Compound & Space group & Functional & Remark & Effective mass of electrons [m0] \\
\hline
orthorhombic Fr$_{2}$S$_{3}$ & #36 & PBEsol & - & 0.63 \\
rhombohedral CaCd$_{3}$ZnTe$_{5}$ & #160 & SOGGA & - & 0.10 \\
Cd2Zn2SSe3 & Amm2 & r2SCAN & - & 0.12 \\
Y2ScAlO6 & R-3 & PBEsol & doubtful: two programs disagree under PBEsol & 0.84 \\
PdPtAgS3 & C2/m & r2SCAN & doubtful & 0.27 \\
orthorhombic ordered Rb$_{0.6}$K$_{0.4}$I & #71 & r2SCAN & - & 0.35 \\
monoclinic ordered BaMgTe$_{0.5}$Se$_{1.5}$ & #6 & r2SCAN & doubtful & 0.66 \\
YTeCl & P4/nmm & PBEsol & - & 0.38 \\
Y2OH4 & R-3m & HSEsol & - & 0.82 \\
rhombohedral YRhH$_{6}$ & #166 & r2SCAN & - & 0.54 \\
orthorhombic LaIBr$_{2}$ & #36 & HSE06+D3(BJ) & - & 1.08 \\
monoclinic ordered In$_{0.5}$Ga$_{0.5}$S & #8 & LDA & - & 0.25 \\
tetragonal YIn$_{2}$GaN$_{4}$ & #111 & PBEsol & - & 0.15 \\
tetragonal Li$_{3}$Hg$_{2}$In$_{3}$Te$_{8}$ & #81 & HSE06 & - & 0.15 \\
RbGaO2 & I-42d & N12 & - & 0.38 \\
RaTe2 & C2/c & r2SCAN & - & 0.16 \\